Computed values

Fe3Ni5 in Pmm2, +1% biaxial strain in the (001) plane / PET-OMat-S (machine-learned potential) / volume 11.3 Å³ per atom
HfZr2TiN4 in Cm / PW91 (remark: doubtful: it includes the strain energy of another functional's geometry) / energy relative to the Pmm2 order with 62% unlike pairs -5.623 meV/atom
LiCo3Fe3Ge4 in R3m / PBE / density of states within about 0.4 eV of the Fermi level 0.846 states/eV per atom / spin polarisation near the Fermi level -36.65 % / largest spin moment on one atom 1.896 μB
AlBN2, isolated sheet / PET-OMat-S (machine-learned potential) / lowest optical phonon at the zone centre (negative if imaginary) 195.7 cm⁻¹